Calculated properties

1. Sc2CuGa2 [P4/mbm], neutral Ga-on-Cu antisite, 30-atom cell: DFT-r2SCAN N(E) within ~0.4 eV of E_F 0.528 states/eV per atom
2. BaSr2Sc2O6 [I4/mmm]: SevenNet-l3i5 (machine-learned potential) formation energy from the elements -3.06 eV atom⁻¹
3. Cd2MgS3 [Cc]: evGW0@r2SCAN calculated electronic band gap 3.22 eV
4. BeZnS2 [Pna2_1], zinc-site antimony (Sb_Zn), 1 of 8 replaced: DFT-HSE06 calculated largest spacing between adjacent energy levels near the Fermi level 1.238 eV, calculated energy of the lowest unoccupied state relative to the highest occupied state 1.238 eV, total spin magnetic moment of the cell 1 μB, maximum local spin moment 0.336 μB